## orthorhombic CaFeGaO4 (#63), neutral vacancy on the O sublattice (VO) (4-fold site), 28-atom host supercell
DSH results
theoretical energy of the lowest unoccupied state relative to the highest occupied state: 2.446 eV
total spin moment per cell: 2 Bohr magnetons
largest on-site spin moment: 4.269 Bohr magnetons

## orthorhombic CsNa2F3 (#71), O on the F site (OF) (6-fold site), 1-in-15 replacement
r2SCANh results
theoretical energy of the lowest unoccupied state relative to the highest occupied state: 3.184 eV
total spin moment per cell: 1 Bohr magnetons
largest on-site spin moment: 0.904 Bohr magnetons

## monoclinic K2H2MnOF5 (#11)
revPBE0 results
remark: not the ground state
theoretical energy of the lowest unoccupied state relative to the highest occupied state: 4.066 eV
largest on-site spin moment: 3.462 Bohr magnetons

## rhombohedral RbTlC2O6 (#148), neutral native Tl interstitial (Tl_i), 30-atom host supercell
PBEsol results
theoretical energy of the lowest unoccupied state relative to the highest occupied state: 0.048 eV

## stannite Cu2CdGeSe4 (I-42m), Au substituting for Cd, 1 in 5
PBEsol results
theoretical energy of the lowest unoccupied state relative to the highest occupied state: 0.000 eV

## monoclinic Ra2CdBi2 (#15), Zn on the Cd site (ZnCd), 1-in-6 replacement
PBEsol results
theoretical energy of the lowest unoccupied state relative to the highest occupied state: 0.134 eV

## monoclinic Ca2RuAg3O6 (#12), Cd on the Ag site (CdAg) (3-fold site), 1-in-9 replacement
GAM results
remark: not the ground state
theoretical energy of the lowest unoccupied state relative to the highest occupied state: 0.000 eV

## trigonal In3AsSb2 (#156), neutral vacancy on the Sb sublattice (VSb) (site 2 of 4), 36-atom host supercell
MS0 results
theoretical energy of the lowest unoccupied state relative to the highest occupied state: 0.000 eV

## Ni5SiSe2, sheet
r²SCAN results
theoretical energy of the lowest unoccupied state relative to the highest occupied state: 0.000 eV

## trigonal Mo2VSe2Te4 (#156), Bi on the Se site (Bi_Se) (site 1 of 2), 1-in-8 replacement
r2SCAN+rVV10 results
remark: doubtful: the moment doesn't fit the electron count, so bands are partly filled on this k-mesh
theoretical energy of the lowest unoccupied state relative to the highest occupied state: 0.000 eV

## trigonal In2Ga4PAs5 (#156), Pb on the In site (PbIn) (next to 1 As and 3 P), 1-in-8 replacement
LDA results
theoretical energy of the lowest unoccupied state relative to the highest occupied state: 0.000 eV

## ZrSnS4 (P1), Bi substituting for Sn (site 1 of 2), 1 in 4
HSE06+D3(BJ) results
theoretical energy of the lowest unoccupied state relative to the highest occupied state: 0.000 eV